the reaction CH3CHCHC* → CH3CCHC* + H* on Ru(10-11) | non-spin-polarized r²SCAN+rVV10//rev-vdW-DF2 in VASP (remark: the same calculation in rev-vdW-DF2 missed its lab check; these minima needn't be the lowest) | forward energy barrier measured from the nearest reactant-side minimum along the reaction path 0.293 eV | reverse barrier height measured from the first local minimum past the saddle point 0.640 eV
model native oxide of Mo: a-MoO3, 4.1 OH nm⁻², MoOF4 adsorbed, at a gas pressure of 10 Pa, in a 1.46 nm² simulation cell | transition-state theory on rev-vdW-DF2//r²SCAN+rVV10 (remark: not checked against measurements; one patch of a glass that a learned potential made) | log10 of the equilibrium fractional coverage by the intact molecule at 250 °C, ignoring reactions -5.6
elementary step MoO(NH2)Cl4* → MoO(NH)Cl4* + H* on β-Mo2N(001) (Mo/N termination) | harmonic transition-state theory on rev-vdW-DF2 (remark: this method missed its lab check on barriers) | log10 of the rate constant of the forward reaction in s⁻¹ at 200 °C 2.2 | log10 of the rate constant of the forward reaction in s⁻¹ at 300 °C 4.1 | log10 of the rate constant of the forward reaction in s⁻¹ at 400 °C 5.4 | lg(k_rev/s⁻¹) at 300 °C, site-normalised, unit coverages 3.5
short-circuited capacitor of tetragonal P4mm KNbO3(001) with TiC(001) electrodes, 17 cation planes thick, ending in NbO2, rock-salt TiC strained to fit the film, abrupt single-domain model | PBEsol with a finer k-mesh on r²SCAN+rVV10 geometries (remark: the same calculation in HSE06 missed its lab check; the electrode is strained by up to 8.1%; sensitive to the k-mesh; carriers spilled into the film in r2SCAN+rVV10, so barriers and fields reflect a pinned band edge, not the interface) | EC − EF at the interface that the polarisation points away from -0.03 eV | conduction-band offset from the electrode Fermi level (P toward the interface) -0.37 eV | φBp at the interface where P points from the electrode into the film 1.57 eV | hole injection barrier at the electrode to which the polarization points 1.92 eV
two-atom system of uncharged Ga and Se in free space, lowest-energy state found, ratio of the interatomic potential to the unscreened nuclear repulsion | scalar-relativistic r²SCAN (remark: not checked against measurements) | Coulomb screening factor for atoms 0.25 Å apart 0.176 | Coulomb screening factor for atoms 0.3 Å apart 0.138 | Coulomb screening factor for atoms 0.35 Å apart 0.107 | Coulomb screening factor for atoms 0.4 Å apart 0.0843 | Coulomb screening factor for atoms 0.45 Å apart 0.0681 | Coulomb screening factor for atoms 0.5 Å apart 0.0551
ion-pair production in the gas phase (e + SnF2Cl2 → SnFCl2⁺ + F⁻ + e) | ωB97M-V//ωB97X-D3(BJ) (remark: not checked against measurements) | reaction threshold energy from thermochemistry at 0 K 10.30 eV
gas-phase reaction YCp2F → YCp2 + F | PBE0-D3(BJ) (remark: not checked against measurements) | bond dissociation energy at 298 K (as an enthalpy) 645.5 kJ/mol | reaction entropy ΔSr (298 K, 1 bar) 126 J/(mol K)
the aqueous oxidation of the Si-Si bond of Si(SiH3)(OH)2-SiH3 (a cluster model of silicon) by H2O2 with HCl, 3 further explicit waters, etchant at 1 mol/L, its parts already together, multistep oxidation | r²SCAN-D4/SMD//B3LYP-D4 (remark: this method missed its lab check; the change with temperature is unreliable) | log10 of the Eyring rate constant per bond (s⁻¹) at 80 °C and 1 M preassociated etchant 3.9
monoclinic HfO2 (P21/c), C on O's site next to Mg on Hf's site, charge 0, at a 3-fold site of O, C1 symmetry, local vibrational mode: the only one, mainly a stretch of O-C | r²SCAN (remark: its lab check passed, but had no case like this) | harmonic isotopic shift Δν relative to ¹²C on ¹³C labeling of the defect's C atom -29.1 cm^-1 | harmonic isotopic shift on replacing ¹⁶O with ¹⁸O at a site 1.33 Å from the defect's C -26.6 cm^-1
Co (P63/mmc), interstitial B, ferromagnetic, most stable site, B next to 6 Co | RPBE (remark: rough, from a coarse k-mesh) | defect relaxation volume 8.2 Å^3
third transition state in the aqueous cleavage of the Si-N bond of SiF3-NHSiH3 (a cluster model of silicon nitride) by water (helped by NH4⁺), 3 further explicit waters, etchant at 1 mol/L, associative path; at this point: H transfer | B3LYP-D4/C-PCM | Si(central)–N(leaving) bond length 1.796 angstrom | imaginary frequency magnitude 984 cm^-1
amorphous InGaZnO4 with a low mass density of 5.24 g cm⁻³, Ga atom (bonded to 4 O; 2.70 Å from the defect) at interstitial H (charge +1; as a hydroxyl; nearest metals In at 2.6 Å, Zn at 2.6 Å, Ga at 2.7 Å, In at 2.8 Å and Zn at 2.8 Å) | LAK on r²SCAN geometries (remark: such values missed their lab check; a learned potential made the glass; the sign means little, as η is near 1) | ⁷¹Ga quadrupolar coupling constant C_Q 15.7 MHz
corundum-type Ga2O3, titanium in an interstitial position (Ti_i) | G0W0 from r²SCAN + r²SCAN relaxation energies (remark: a lower state may be missing; less sure for a partly filled d or f shell; an unsure finite-size correction; a charge may not be stable; the host's gap may be too narrow; not converged with the cell's size; not checked against measurements) | triple donor level (+2/+3) above Ev 3.99 eV
wurtzite ZnO with 25% Be on the cation sublattice, (0001) layer biaxially strained by +2%, one quasi-random Zn36Be12O48 structure, one polar domain | r²SCAN (remark: not checked against measurements) | piezoelectric tensor component e33 1.47 C/m² | piezoelectric tensor component e31 -0.38 C/m² | piezoelectric tensor component e15 -0.29 C/m² | piezoelectric modulus e31,f of a laterally clamped film -1.10 C/m²
wurtzite AlN, yttrium–vacancy complex (YAl–VAl), net spin moment: 2 μB for charge +1, 3 μB for charge 0, metastable defect configuration for charge 0 | r²SCAN (remark: the same atoms are lower as another defect; a lower electronic state was found) | configuration coordinate displacement ΔQ for the +1/0 transition 2.21 amu^½ Å | maximum ionic displacement between the +1 and 0 charge states 0.24 angstrom
methylated amorphous SiO2 (a model of SiOCH), with 2.8 Si-CH3 and 1.4 OH per nm², reaction O-H* + CoCp(CO)2 → O-Co(CO)2* + CpH (CoCp(CO)2 = dicarbonyl(cyclopentadienyl)cobalt), 1.45 nm² cell, gas at 10 Pa | transition-state theory on rev-vdW-DF2//r²SCAN+rVV10 (remark: this method missed its lab check on sticking probabilities; one patch of a glass that a learned potential made; the slab may have a lower form) | Arrhenius activation energy of the reaction from the adsorbed state at 250 °C 1.61 eV | log k (base 10, k in s⁻¹) for the surface reaction from the adsorbed state at 250 °C -2.9 | decadic logarithm of the reverse reaction rate constant, k in s⁻¹, at 250 °C 10.5 | log10 of the fraction of impinging molecules that react at 250 °C -15.6
GaEt3 adsorbed on Si0.5Ge0.5(100)-(2×1), with one Cl on each dimer atom, intact molecule, surface coverage 0.82 nm^-2 | rev-vdW-DF2//r²SCAN+rVV10 (remark: not checked against measurements; one random arrangement of the alloy; at best metastable, as a reacted form is lower in r2SCAN+rVV10) | adsorption energy E_ads (negative = exothermic) -0.50 eV
dissociation step SiF(a) → F(a) + Si(a) on Ni2Si(100) (δ phase, Ni termination, b < a < c) | harmonic transition-state theory on rev-vdW-DF2 (remark: this method missed its lab check on barriers; the surface itself rearranges) | lg(k_rev/s⁻¹) at 300 °C, site-normalised, unit coverages 8.0
an interstitial O2 molecule in amorphous In-Ga oxide (In:Ga = 2:1), charge -1, as a superoxide ion, with O bonded to Ga at 2.14 Å, In at 2.37 Å, and O bonded to In at 2.29 Å | r²SCAN (remark: a learned potential made the glass) | bond distance R_O–O 1.322 angstrom | highest harmonic wavenumber of the defect with the host atoms frozen 1156 cm^-1 | mean QTAIM charge of those O atoms -0.39 e
amorphous 1:1:2 indium-gallium-zinc oxide, Ga atom (bonded to 4 O; 3.77 Å from the defect) at an O vacancy (charge +2; the missing O was bonded to 1 In and 3 Zn; nearest metals Zn at 2.0 Å, Zn at 2.0 Å, Zn at 2.3 Å, In at 2.4 Å and In at 3.3 Å) | LAK on r²SCAN geometries (remark: such values missed their lab check; a learned potential made the glass; includes a lasting rearrangement of the glass) | ⁷¹Ga quadrupolar coupling constant C_Q -3.0 MHz
Ir (Fm-3m), free-standing 0.67 nm thick (111) film, 3 atomic layers, with 7.8 Cl atoms/nm² adsorbed in an ordered layer on the top face, 300 K, current along [1-21] | RPBE on rescaled r²SCAN geometries (remark: not checked against measurements; the adsorbed atoms are so close that they probably repel and overlap) | G_ball/W 14.1 G₀/nm | area-specific ballistic conductance G_bal/A 1.62 ×10¹⁵ S/m² | ratio of ballistic conductance per cross-sectional area to that of the bulk 0.821 | conductivity relative to bulk at the same constant relaxation time 0.615 | ballistic conductance relative to the clean film along the same crystal direction 0.804
the gas-phase dissociative ionization e⁻ + Si2H5(NiPr2) → SiH3SiHN(CH(CH3)2)2⁺ + H + 2 e⁻, parent molecule: (diisopropylamino)disilane | PBE0-D3(BJ)//ωB97X-D3(BJ) (remark: not checked against measurements) | reaction threshold energy from thermochemistry at 0 K 9.30 eV
fluorinated (-111)-oriented slab of monoclinic ZrO2 with 18.0 × 10¹⁴ fluorine atoms per cm², reaction Zr* + 4 F* + 4 SiH4(g) → Zr vacancy + ZrH4(g) + 4 SiH3F(g) at a top Zr atom (originally bonded to already come out onto the surface, 6.4 Å from its site, and has 6 F), restructured surface, 1.33 nm² supercell | RPBE//r²SCAN+rVV10 (remark: r2SCAN+rVV10 missed its lab check on which materials etch; the surface has many rebuilt forms, and lower ones may exist; the surface is metastable, as it has a lower form) | overall reaction energy per removed atom 6.13 eV
amorphous-phase In2O3, O atom (bonded to 3 In; 3.57 Å from the defect) at interstitial H (charge +1; as a hydroxyl; nearest metals In at 2.5 Å, In at 2.5 Å, In at 2.6 Å, In at 2.7 Å and In at 2.8 Å) | LAK on r²SCAN geometries (remark: such values missed their lab check; a learned potential made the glass) | NQCC C_Q for ¹⁷O 4.35 MHz